We ran r2SCAN+rVV10 on Co_Pt in Sr5PtAg2 (P-1) (site fraction 1/4) and found that its DOS near EF (about ±0.4 eV) is 0.655 states/eV per atom.
When a neutral Se-on-S antisite (next to 1 Mo and 2 Ta) in TaMoS2Se2 (Pmc21) (24-atom cell) is calculated with r2SCAN+D3(BJ), the DOS near EF (about ±0.4 eV) is 0.435 states/eV per atom.
We ran r2SCAN+D3(BJ) on Bi substituting for Se (next to 2 Ti and 1 Zr) in ZrTiSe4 (P2/m) (25% Bi) and found that its DOS near EF (about ±0.4 eV) is 0.494 states/eV per atom.
When InGaSn2 (P4/mmm) is calculated with HSE06 hybrid DFT (remark: doubtful: the k-mesh, or the interpolation on it, may be too coarse), the DOS near EF (about ±0.4 eV) is 0.347 states/eV per atom.